With HSE06 on r2SCAN geometries, we obtain for an In atom (neighbours O at 2.05, 2.07 and 2.14 Å; nearest metal Zn at 3.25 Å; 3.18 Å from the defect) with the most spin in its sphere at an O vacancy holding one H (charge 0; as H on metal; the missing O was bonded to 2 Ga and 2 Zn; nearest metals Ga at 1.7 Å, Zn at 2.5 Å, Ga at 2.9 Å, In at 3.3 Å and Zn at 3.5 Å) in amorphous InGaZnO₄ with a low mass density of 5.24 g cm⁻³ (remark: not checked against measurements; a learned potential made the glass; this method's Ga and In couplings were 30 to 70% too small in two measured radicals; the isotropic part lacks core polarization; this form is never the stable one in HSE06) an isotropic hyperfine constant A_iso of ¹¹⁵In of 5869 MHz, a principal hyperfine parameter Aii of ¹¹⁵In (smallest in magnitude) of 5760 MHz, a ¹¹⁵In hyperfine coupling tensor principal component (intermediate in magnitude) of 5762 MHz and a strongest principal hyperfine coupling to the indium-115 nucleus of 6085 MHz. With rev-vdW-DF2//r2SCAN+rVV10, we obtain for the reaction Hf* + F* + HI(g) → HfI* + HF(g) at a top Hf atom (originally bonded to 5 F and 1 O) on a-HfO₂ surface, F surface density 6.7 nm⁻² (1.19 nm² surface cell) (remark: not checked against measurements; one patch of a glass that a learned potential made; the surface is metastable, as it has a lower form) a ΔE of ligand uptake of 0.33 eV. With HSE06, we obtain for tetragonal (P42/nmc) Hf0.25Zr0.75O2 with uncompensated vacancies on 6.25% of the O sites (stress-free, one quasi-random Zr24Hf8O60 cell) (remark: not checked against measurements) a calculated Eg (counting any defect levels) of 1.55 eV. With ωB97M-V/SMD//B3LYP-D4 with no outer waters, we obtain for C₁₀H₁₄N₂O₈²⁻ in aqueous solution (singlet, protonated at amine N ×2; ligand, in any protonation state: ethylenediaminetetraacetate) a highest occupied molecular orbital (HOMO) energy of -9.796 eV, an E_LUMO (possibly a diffuse state) of 0.983 eV, a Gibbs energy of solvation in a continuum solvent of -875.7 kJ/mol and a dipole moment about the center of mass of 23.56 D. Calculations on the reaction H(surface) + 1/2 I2(g) → I(surface) + 1/2 H2(g) on Si(111) with top-site H termination (one H per top Si atom) and 5.2 I per nm² substituted for H (1.15 nm² surface cell) with HSE06//r2SCAN+rVV10 (remark: r2SCAN+rVV10 missed its lab check on metals) yield an average ΔE of reaction over the coverage range from zero to the present coverage of -0.63 eV. With transition-state theory on optB88-vdW//r2SCAN+rVV10, we obtain for the reaction [C2H3O2]* + Hf(MeCp)2Me2 → Me* + [C2H3O2]Hf(MeCp)2Me (Hf(MeCp)2Me2 = dimethylbis(methylcyclopentadienyl)hafnium) at a full inhibitor layer of acetic acid (bound by AcOH + OH* → C2H3O2* + H2O; 3.4 per nm²) on a-SiO₂ (4.1 OH/nm²) (1.45 nm² slab cell, gas phase at 10 Pa) (remark: not checked against measurements; an unconfirmed saddle; one patch of a glass that a learned potential made; the separated products may be too high; the slab has a lower form; with estimated vibrations) a log10 of net reaction events per site per second at 150 °C, disregarding competing reactions of -6.2, a log10 of net reaction events per site per second at 250 °C, disregarding competing reactions of -5.5 and a log10 of net reaction events per site per second at 350 °C, disregarding competing reactions of -4.9. Calculations on an O atom (bonded to 2 In and 2 Zn; 1.49 Å from the defect) at interstitial H (charge +1; as a hydroxyl; nearest metals Zn at 2.4 Å, Zn at 2.6 Å, Zn at 2.6 Å, Zn at 2.6 Å and Zn at 2.7 Å) in amorphous In-Zn mixed oxide with a molar In-to-Zn ratio of 1:2 with r²SCAN (remark: such values missed their lab check; a learned potential made the glass; the structure isn't a minimum in HSE06) yield an oxygen-17 quadrupolar coupling C_Q of 4.29 MHz and an asymmetry parameter of the nuclear quadrupole interaction of 0.64. With ωB97M-V/SMD//B3LYP-D4, we obtain for the first transition state in the aqueous cleavage of the Si-O bond of Si(CH3)3-OSiH3 (a cluster model of a low-k organosilicate) by water (helped by H2SO4) (3 further explicit waters, etchant at 1 mol/L, its parts already together, associative path; at this point: Si-O forms and H transfer) a WBI(Si–O_leaving) of 0.43, an IAO-derived charge of the silicon center of 1.51 e, a net atomic charge of the leaving O from IAO population analysis of -0.84 e and a bond order (Wiberg) of the nascent Si–O bond of 0.20. With HSE06 ΔSCF, we obtain for an O atom (bonded to 2 Si at 1.61 to 1.62 Å with an angle of 136°; 2.1 Å from the defect's centre; 0.3 Å into the Si from the interface) at a regular Si-Si bond with added Cl (charge +1; 1.5 Å into the Si from the interface) in a stack of SiO₂/Si(001) (model 2) (remark: atoms' shifts narrowly missed their lab check; one small model of the interface; the named bond stays whole, and another breaks) an O 1s core-level shift relative to the same atom in the defect-free structure of 0.65 eV. With CCSD(T)//PBE0-D3(BJ), we obtain for the gas-phase reaction MoH2Cp2 → MoCp2 + H2 (remark: not checked against measurements) an enthalpy change for the reaction at 298 K of 130.6 kJ/mol. Calculations on a 5-layer stack of BN in Ab Bc Ab Ba Ac stacking (anion positions in capital letters, lowest atomic plane first) with HSE06 on r2SCAN+rVV10 geometries (remark: not checked against measurements) yield a valence band maximum at the K point with respect to the top-surface vacuum level of -6.513 eV, a projected weight of the highest-energy valence band state on layer 1 from the bottom of 98 %, a projected weight of the highest-energy valence band state on layer 2 from the bottom of 0.00 %, a projected weight of the highest-energy valence band state on layer 3 from the bottom of 2 %, a projected weight of the highest-energy valence band state on layer 4 from the bottom of 0.00 % and a projected weight of the highest-energy valence band state on layer 5 from the bottom of 0.00 %. Calculations on V_O + 2 H near the a-Al₂O₃/a-InGaZn₄O₇ interface (a-InGaZn₄O₇ side of interface 1, d = 6.4 Å) with r²SCAN (remark: one site in one model; a lower structure may be missing; the passivant doesn't stay bonded at the defect; includes a wider rearrangement of the stack; not checked against measurements) yield an Eb relative to 2 free H atoms (positive if bound), EF at the VBM of a-InGaZn₄O₇ of 8.44 eV and a binding energy against dissociation into 2 free H atoms (positive = bound), at EF = EV + Eg/2 of amorphous InGaZn₄O₇ of 7.12 eV. With r²SCAN, we obtain for the C–vacancy complex (C_N–V_O) in N₂OSi₂ [Cmc2₁, no. 36] (charge +1, atom: Si with 1 C at 1.67 Å and 2 N at 1.68 Å, 1.7 Å from the defect) a QTAIM atomic charge of Si in the ground state of 2.79 e and a defect-induced change in the Bader charge on silicon of -0.34 e. Calculations on a free-standing (112) film of 5 cation layers cut from tetragonal (P42/nmc) ZrO2 (indexed on a 3.6 × 3.6 × 5.2 Å cell, bare, held to its symmetry) with one-shot HSE06 on r2SCAN+rVV10 orbitals and geometries (remark: not checked against measurements; keeps its phase only while its symmetry is held; the k-mesh can miss a band edge) yield an average ionization potential of the two surfaces of 6.35 eV, an average electron affinity (EA) of the top and bottom surfaces of 1.36 eV and a calculated Eg (counting any surface states) of 4.99 eV. Calculations on a substitutional Mn impurity at the Sn site in alpha-OSn (chemical potentials referenced to the elemental phases) with HSE06 (remark: an unsure finite-size correction; a hybrid suits this metal reservoir poorly; not checked against measurements) yield a defect formation energy with EF halfway between the VBM and CBM of -1.36 eV, a stable charge state q at midgap EF of 0.00 e and a defect formation energy ΔHD,q (q = 0, EF = EV) of -1.36 eV. Calculations on an otherwise bare MgO(100) slab with adsorbed ethanethiol (adsorbed as the whole molecule, 0.71 per square nanometre) with r2SCAN+rVV10 yield a deformation energy of the surface of 0.04 eV, an adsorbate preparation energy of 0.02 eV, an adsorbate-surface interaction energy E_int at the adsorbed geometry of -0.60 eV and a change in nonlocal dispersion energy on adsorption of -0.23 eV. Calculations on AlAs [F-43m] (in shear on (111) along [1-10], other stresses relaxed) with RPBE (remark: the same calculation in r2SCAN missed its lab check) yield a τ_ideal (true shear stress, first peak) of 6.41 GPa. Calculations on the reaction [C2H3O2]* + MoO2Cl2 → Cl* + [C2H3O2]MoO2Cl* at a full inhibitor layer of acetic acid (bound by AcOH + OH* → C2H3O2* + H2O; 4.1 per nm²), less one molecule per cell, on a-TiO₂ (4.1 OH/nm²) (1.46 nm² slab cell, gas phase at 10 Pa) with transition-state theory on HSE06-D3(BJ)//r2SCAN+rVV10 (remark: not checked against measurements; from a constrained structure, not a true saddle; one patch of a glass that a learned potential made; with estimated vibrations) yield a common logarithm of the forward reaction rate coefficient (per second, from the adsorbed state) at 400 °C of 6.6. With r2SCAN-D4//ωB97X-D3(BJ), we obtain for the gas-phase ligand exchange Pt(MeCp)(CH3)3 + Zn(C2H5)2 → Pt(C2H5)(MeCp)(CH3)2 + Zn(C2H5)(CH3) (remark: not checked against measurements) a molar reaction enthalpy ΔrH at T = 298 K of -22.0 kJ/mol. Calculations on butanethiol adsorbed on bare W(110) (1.13 nm² cell, gas at 10 Pa) with transition-state theory on rev-vdW-DF2//r2SCAN+rVV10 (remark: this method missed its lab check on desorption) yield a log10 of the equilibrium fractional coverage of the molecular (non-dissociated) precursor state at 250 °C, ignoring its reactions of 0.0. Calculations on the gas-phase dissociative electron attachment e⁻ + WCl3 → WCl2 + Cl⁻ with ωB97M-V//ωB97X-D3(BJ) (remark: not checked against measurements; a ground state's spin is unsure) yield a minimum energy thermochemically required for the reaction at 0 K of 0.87 eV. Calculations on randomly distributed P_Rh substitutional defects in Rh [Fm3̄m, no. 225] (c = 12.0/100 per lattice site) with r2SCAN on PBEsol geometries (remark: many defects may have changed form on relaxing) yield an approximate Rh share of the projected DOS at the Fermi level of 99 % and an approximate P share of the projected DOS at the Fermi level of 1 %. With ωB97X-D3(BJ), we obtain for the activated complex in the gas-phase reaction between HCl and Si(OCH₃)(OSiH₃)₃ yielding Si(OH)(OSiH₃)₃ and CH₃Cl (singlet path; second reactant: a molecular model of a methoxy group; surface modeled: silica) a length of the breaking H–Cl bond of 1.93 Å, a Mayer bond index of the breaking H···Cl bond of 0.19, a length of the breaking C–O bond of 2.15 Å, a Mayer bond index of the breaking C···O bond of 0.28, an incipient H–O bond distance of 1.00 Å and a H–O Mayer bond order (forming bond) of 0.81. Calculations on an O atom (bonded to 4 In; 3.78 Å from the defect) at interstitial H (charge +1; as a hydroxyl; nearest metals In at 2.4 Å, In at 2.6 Å, In at 2.7 Å, Zn at 2.7 Å and In at 3.1 Å) in a-InGaZnO (In:Ga:Zn = 4:1:1) with r²SCAN (remark: such values missed their lab check; a learned potential made the glass) yield an oxygen-17 quadrupolar coupling C_Q of -1.38 MHz and an asymmetry parameter of the nuclear quadrupole interaction of 0.51.